First-principles data

[r2SCAN meta-GGA] Bi1 F6 K2 Rb1 in R3: density ρ = 3.913 g cm⁻³, average nearest-neighbor distance ⟨dNN⟩ = 2.383 Å, unit-cell edge length a = 6.646 Å, length of lattice vector c = 16.20 Å, average distance between Rb and its 6 nearest neighbours = 2.800 Å, average distance between K and its 6 nearest neighbours = 2.658 Å
[r2SCAN meta-GGA] Cd4 Mg1 Se1 Te4 in R3m: density ρ = 5.251 g cm⁻³, average nearest-neighbor distance ⟨dNN⟩ = 2.772 Å, unit-cell edge length a = 4.567 Å, length of lattice vector c = 55.85 Å, ⟨dNN⟩ (Mg site, 4-fold coordination) = 2.793 Å
[r2SCAN meta-GGA] CdCu4 in I4/m: density ρ = 9.278 g cm⁻³, average nearest-neighbor distance ⟨dNN⟩ = 2.540 Å, unit-cell edge length a = 5.918 Å, length of lattice vector c = 3.747 Å, ⟨dNN⟩ (Cd site, 12-fold coordination) = 2.671 Å
[r2SCAN meta-GGA] tristrontium tungstate in C2/m: density ρ = 6.063 g cm⁻³, average nearest-neighbor distance ⟨dNN⟩ = 2.094 Å, unit-cell edge length a = 10.10 Å, b = 5.902 Å, length of lattice vector c = 5.985 Å, lattice parameter β (conventional cell) = 123.6 degrees
[HSE06 hybrid DFT] ordered Al₀.₇₅Ga₀.₂₅N in Amm2: density ρ = 3.875 g cm⁻³, average nearest-neighbor distance ⟨dNN⟩ = 1.876 Å, unit-cell edge length a = 3.119 Å, b = 7.499 Å, length of lattice vector c = 7.574 Å, average distance between Ga and its 4 nearest neighbours = 1.937 Å
[r2SCAN meta-GGA] columbium carbide in Cmcm: density ρ = 7.006 g cm⁻³, average nearest-neighbor distance ⟨dNN⟩ = 2.172 Å, unit-cell edge length a = 3.121 Å, b = 10.27 Å, length of lattice vector c = 3.105 Å, ⟨dNN⟩ (C site, 2-fold coordination) = 2.187 Å; vs expt.: NbC (face-centred cubic, Fm-3m): density = 7.8 g/cm³